| crystal | symmetry | method | absorption edge at α = 10 μm⁻¹ [eV] | reflectivity at 589 nm [%] | index of refraction n for 589 nm light | k (589 nm) | index of refraction n for 193 nm light | k (193 nm) |
|---|---|---|---|---|---|---|---|---|
| tin cadmium mercury sulfide (SnCd2HgS4) | I-42m | MN15 | 3.622 | 17.47 | 2.436 | 0.000 | 2.528 | 0.978 |